First-principles data

| compound | space group | case | method | remark | result |
|---|---|---|---|---|---|
| Ca3Al2O6 | I4/mmm | at 6 GPa | MN12-SX | - | theoretical minimum direct band gap 4.304 eV |
| Ba2RhTaO6 | Fm-3m | - | GGA-PBEsol | - | K0 184 GPa |
| Ni4MgSb | C2/m | - | MACE-MPA-0 (machine-learned potential) | doubtful | lowest optical phonon frequency at Γ (imaginary shown as negative) -60.32 cm⁻¹ |
| K2MnCl5Br | I4mm | - | r²SCAN | - | largest single-site spin moment (m_max) 3.037 μB |
| NaFeO3 | R-3c | with the lattice vectors of NaRuO3 | PBEsol+SOC | - | net magnetization 0.0 μ_B/atom |
| Au2InSn | I-4m2 | - | GGA-PBEsol | without LO-TO splitting | highest Γ-point phonon frequency 142 cm⁻¹ |
| NbRu2Ni | P4/mmm | - | HSE | - | heat of formation -0.3 eV atom⁻¹ |
| In4AsBi3 | P-43m | - | r²SCAN | - | lowest optical phonon frequency at Γ (imaginary shown as negative) 27.87 cm⁻¹ |
| BaAlGaSe4 | Ama2 | +3% uniaxial strain along [001] | PBEsol+D3(BJ) | - | theoretical minimum direct band gap 2.442 eV |
| CdHfN2 | R-3m | - | PET-OMat-S (machine-learned potential) | - | lowest optical phonon frequency at Γ (imaginary shown as negative) 54.77 cm⁻¹ |
| InGa2P3 | Cmc21 | -1.2% (100) biaxial strain | LDA | - | theoretical minimum direct band gap 1.056 eV |
| SrCaTe6 | P-4 | - | GGA-PBEsol | - | hole conductivity effective mass (directional harmonic mean) 0.594 m_0; arithmetic mean of the Voigt and Reuss shear moduli 19.42 GPa; isotropic Young's modulus in the Voigt–Reuss–Hill (VRH) scheme 49.56 GPa; C11 54.85 GPa; C12 35.10 GPa |
| K2TeBr4I2 | I4/m | with the lattice vectors of Rb2TeBr4I2 | r²SCAN | without LO-TO splitting | highest Γ-point phonon frequency 174 cm⁻¹ |
| NaYLuF7 | Amm2 | - | r²SCAN | without LO-TO splitting | highest Γ-point phonon frequency 534 cm⁻¹ |
| Pb6S2Te3Se | Cm | - | HSE | - | cell volume per atom 31 Å^3/atom |
| BaPbF6 | R-3 | +4.5% shear, axes [1-100] and [0001] | GGA-PBEsol | without LO-TO splitting | highest Γ-point phonon frequency 498 cm⁻¹ |